{"compound": "monoclinic HfO2", "system": "yttrium-nitrogen pair (Y_Hf–N_O)", "method": "r²SCAN", "remark": "the host may rearrange around N_O–Y_Hf(+2); the host may rearrange around N_O(+3)", "binding energy Eb ((N_O–Y_Hf)^•• from N_O^••• + Y_Hf′, positive = bound) [eV]": 0.98}
{"compound": "m-ZrO2", "system": "fluorine-niobium pair (F_i–Nb_Zr)", "method": "HSE06", "remark": "Nb_Zr–F_i can rearrange into a lower defect; F_i can rearrange into a lower defect", "binding energy Eb ((Nb_Zr–F_i)^× from Nb_Zr^• + F_i′, positive = bound) [eV]": 0.28, "binding energy Eb ((Nb_Zr–F_i)′ from Nb_Zr^× + F_i′, positive = bound) [eV]": 0.10, "binding energy Eb ((Nb_Zr–F_i)′′ from Nb_Zr′ + F_i′, positive = bound) [eV]": -0.01}